Simulation summary

amorphous Ta2O5 with 4.7 OH per nm², carrying the product of Ru(PhEt)(Et-chd) → RuC8H12* + C8H10* (and then C8H10 leaves to the gas), reaction Ru(Et-chd)* + H2 → RuH(Et-chd·H)*, simulation cell cross-section 1.27 nm² by HSE06-D3(BJ)//r2SCAN+rVV10 (remark: not checked against measurements; one patch of a glass that a learned potential made; the path runs on past a lower product; the precursor's own reaction is doubtful; the slab has a lower form) -> reaction energy to the adsorbed products, relative to the separated reactants 0.42 eV
pristine Ru(10-10), RuO4 adsorbed, 10 Pa gas pressure, 0.92 nm² cell by transition-state theory on optB88-vdW//r2SCAN+rVV10 (remark: not checked against measurements; a bond of the adsorbed molecule is much longer than in the gas; its electronic state is in doubt; r2SCAN+rVV10's magnetism here may be an artefact) -> log10(θ) at adsorption-desorption equilibrium for the intact molecule, 250 °C, reactions ignored 0.0
Si0.5Ge0.5(100) (2×1) with a single H on each atom of every dimer versus amorphous SiO2, 4.1 OH/nm², initial uptake of GeCl4 with no inhibitor, precursor supplied at 10 Pa by transition-state theory on HSE06-D3(BJ)//r2SCAN+rVV10 (no better than guessing on published processes) (remark: r2SCAN+rVV10 missed its lab check on sticking probabilities; first steps on ideal surfaces, not a film's selectivity; one patch of a glass that a learned potential made; the limits are for a further step that takes 1 s or no time; the reference surface relaxed to a lower form; the slab has a lower form; this approach missed its lab check on selectivity; uptake on H-terminated SiGe may be too low; uptake on SiO2 may be too high) -> low end of the range for log10 of the rate of uptake on H-capped SiGe normalised to that on SiO2 at 400 °C -4.7, low end of the range for log10 of the rate of uptake on H-capped SiGe normalised to that on SiO2 at 500 °C -3.9, low end of the range for log10 of the rate of uptake on H-capped SiGe normalised to that on SiO2 at 600 °C -3.3, upper bound on log10 of the uptake rate ratio of H-terminated SiGe to SiO2 at 400 °C -1.6, upper bound on log10 of the uptake rate ratio of H-terminated SiGe to SiO2 at 500 °C -1.3, upper bound on log10 of the uptake rate ratio of H-terminated SiGe to SiO2 at 600 °C -1.0
a-HfO2 with a surface OH coverage of 6.7 per nm², HfCl4 adsorbed on a full inhibitor layer of trichloro(propyl)silane (bound by Si(nPr)Cl3 + H* → SiC3H7Cl2* + HCl; 2.5 per nm²), less one molecule per cell,, simulation cell cross-section 1.19 nm² by rev-vdW-DF2//r2SCAN+rVV10 (remark: not checked against measurements; one patch of a glass that a learned potential made) -> energy of molecular adsorption, with negative values meaning bound -1.49 eV
Si(100)-2×1 fully covered by H–Si–Si–NH2 dimers with the same orientation along the row, reaction Si-H* + Hf(NEtMe)4 → Si-Hf(NEtMe)3* + HNEtMe (Hf(NEtMe)4 = tetrakis(ethylmethylamido)hafnium), simulation cell cross-section 1.18 nm² by r2SCAN+rVV10 (remark: not checked against measurements) -> reaction energy to the adsorbed products, relative to the separated reactants -0.28 eV, E(separated products) − E(separated reactants) 0.07 eV, ΔE_rxn (separated reactants → separated products, surface annealed) -0.34 eV, desorption energy of the gaseous by-product 0.36 eV
amorphous SiO2 with 4.1 OH per nm², bis(ethylcyclopentadienyl)ruthenium adsorbed on a full inhibitor layer of octylphosphonic acid (bound by OctPO3H2 + OH* → PC8H18O3* + H2O; 4.1 per nm²), 1.45 nm² cell by transition-state theory on HSE06-D3(BJ)//r2SCAN+rVV10 (remark: not checked against measurements; one patch of a glass that a learned potential made; the slab has a lower form; with estimated vibrations) -> log10 k_des (k_des in s⁻¹) for desorption of the intact molecule at 150 °C 11.8
W(110) with a (2×1) array of threefold-coordinated O adatoms at a coverage of 0.5 ML, reaction [C6H6N]* + Ru(EtCp)2 → EtCp* + [C6H6N]Ru(EtCp) (Ru(EtCp)2 = bis(ethylcyclopentadienyl)ruthenium) at a full inhibitor layer of aniline (bound by aniline → C6H6N* + ½ H2; 3.5 per nm²), less one molecule per cell,, simulation cell cross-section 1.70 nm² by r2SCAN+rVV10 (remark: not checked against measurements; a lower path may exist; an inhibitor lifts off the surface, over an unknown barrier; from a constrained structure, not a true saddle) -> transition-state energy referenced to the reactants at infinite separation 2.50 eV, activation energy from the adsorbed state 3.70 eV
uncovered WC(0001) terminated by W, reaction Hf(NMe2)4 → Hf(NMe2)3* + NMe2* (Hf(NMe2)4 = tetrakis(dimethylamido)hafnium) at a full inhibitor layer of aniline (bound by aniline → C6H6N* + ½ H2; 3.4 per nm²), 10 Pa gas pressure, 0.88 nm² cell by transition-state theory on rev-vdW-DF2//r2SCAN+rVV10 (remark: not checked against measurements; crowded by its periodic images; from a constrained structure, not a true saddle; the final products' energy is unknown; the layer has a lower form; with estimated vibrations) -> log10 of the site-normalized net reaction rate in s⁻¹ at 150 °C, with competing channels neglected -75.1, log10 of the site-normalized net reaction rate in s⁻¹ at 250 °C, with competing channels neglected -62.1, log10 of the site-normalized net reaction rate in s⁻¹ at 350 °C, with competing channels neglected -53.2
clean (010) surface of orthorhombic NiSi (Pnma, b < a and b < c), reaction Ru(EtCp)2 → Ru(EtCp)* + EtCp* (Ru(EtCp)2 = bis(ethylcyclopentadienyl)ruthenium) at a full inhibitor layer of butanethiol (bound by BuSH → C4H9S* + H*; 4.4 per nm²), 10 Pa gas pressure, 1.13 nm² cell by transition-state theory on rev-vdW-DF2//r2SCAN+rVV10 (remark: not checked against measurements; a structure isn't fully relaxed; a surface atom is drawn up, over an unknown barrier; from a constrained structure, not a true saddle; other bonds change too; the final products' energy is unknown; the inhibitors move aside, over an unknown barrier; the slab has a lower form; with estimated vibrations) -> log10 of the site-normalized net reaction rate in s⁻¹ at 150 °C, with competing channels neglected -69.6, log10 of the site-normalized net reaction rate in s⁻¹ at 250 °C, with competing channels neglected -56.6, log10 of the site-normalized net reaction rate in s⁻¹ at 350 °C, with competing channels neglected -47.7
hydroxylated m-ZrO2(-111) surface (bridging OH density 4.5 nm⁻²) with the adsorbed O-MoO2Br* formed by O-H* + MoO2Br2 → O-MoO2Br* + HBr, reaction MoO2Br* + H2 → MoHO2* + HBr, 10 Pa gas pressure, 1.33 nm² cell by transition-state theory on ωB97M-V//r2SCAN+rVV10 (remark: not checked against measurements; the reference surface relaxed to a lower form) -> lg(k_rev/s⁻¹), T = 250 °C 10.9, log10 of the reactive sticking coefficient at 250 °C -18.6
wurtzite CoO(0001) with 5.7 bridging OH per nm² (a model of cobalt's native oxide), reaction Ru(PhEt)(Et-chd) → C16H21Ru* + H* (by C-H scission, and then H2O leaves to the gas, taking the surface's OH with it; Ru(PhEt)(Et-chd) = (1-ethyl-1,4-cyclohexadiene)(ethylbenzene)ruthenium), 1.40 nm² cell, gas at 10 Pa by transition-state theory on r2SCAN+rVV10 (remark: this method missed its lab check on sticking probabilities; a lower path may exist; an upper limit; crowded by its periodic images; with estimated vibrations) -> log10 of the site-normalized net reaction rate in s⁻¹ at 150 °C, with competing channels neglected -7.3, log10 of the site-normalized net reaction rate in s⁻¹ at 250 °C, with competing channels neglected -5.6, log10 of the site-normalized net reaction rate in s⁻¹ at 350 °C, with competing channels neglected -4.4, log10 of the site-normalized net reaction rate in s⁻¹ at 450 °C, with competing channels neglected -3.6
bare TiN(100), reaction Ru(EtCp)(NC4H4) → C11H12NRu* + H* (by C-H scission, on the surface's metal atoms; Ru(EtCp)(NC4H4) = (ethylcyclopentadienyl)(pyrrolyl)ruthenium) at a full inhibitor layer of acetic acid (bound by AcOH → C2H3O2* + ½ H2; 5.6 per nm²), 1.78 nm² cell, gas at 10 Pa by transition-state theory on rev-vdW-DF2//r2SCAN+rVV10 (remark: not checked against measurements; from a constrained structure, not a true saddle; its electronic state is in doubt; with estimated vibrations) -> Ea(from adsorbed state, 250 °C) in the Arrhenius rate law 4.42 eV, log10 of the surface reaction rate constant relative to the adsorbed state, k in s⁻¹, T = 250 °C -29.5, log10 of the reactive sticking coefficient at 250 °C -44.1
model native oxide of W: a-WO3, 4.1 OH nm⁻², tricarbonyl(trimethylenemethane)ruthenium adsorbed on a full inhibitor layer of 3-hexyne (bound by hexyne + H* → C6H11*; 2.7 per nm²), simulation cell cross-section 1.46 nm² by HSE06-D3(BJ)//r2SCAN+rVV10 (remark: not checked against measurements; one patch of a glass that a learned potential made) -> energy of molecular adsorption, with negative values meaning bound -0.69 eV
amorphous MoO3 with 4.1 OH per nm² (a model of molybdenum's native oxide), carrying the product of O-H* + Ru(tmm)(CO)3 → O-Ru(CO)3(tmm·H)*, reaction Ru(CO)3(tmm·H)* + H2 → Ru(CO)2(tmm·H)(H2)* + CO, simulation cell cross-section 1.46 nm² by r2SCAN+rVV10 (remark: one patch of a glass that a learned potential made) -> dTS(Ru–H) of the bond formed in the reaction 2.71 Å, Ru–C separation at the saddle point for the bond that breaks 3.46 Å, lower bound on the imaginary frequency along the reaction coordinate at the transition state 97 cm⁻¹, ZPE(TS) − ZPE(separated reactants) 0.01 eV
bare Cu(111), reaction Cu-[C4H11Si]* + HfCl4 → Cu-HfCl3* + [C4H11Si]Cl at a full inhibitor layer of butylsilane (bound by SiH3(nBu) → SiC4H11* + ½ H2; 6.1 per nm²), less one molecule per cell,, 1.48 nm² cell by optB88-vdW//r2SCAN+rVV10 (remark: not checked against measurements) -> reaction energy to the adsorbed products, relative to the separated reactants 1.43 eV, E(separated products) − E(separated reactants) 0.93 eV
hydroxylated wurtzite ZnO(0001), with 5.6 bridging OH per nm², reaction HfCl4 → HfCl3* + Cl* at a full inhibitor layer of butanethiol (bound by BuSH + OH* → C4H9S* + H2O; 5.5 per nm²), less one molecule per cell,, 1.44 nm² cell by ωB97M-V//r2SCAN+rVV10 (remark: not checked against measurements; in the adsorbed product the ligand only bridges to the surface; other bonds change too; the polar slab has an unscreened field) -> reaction energy to the adsorbed products, relative to the separated reactants -1.60 eV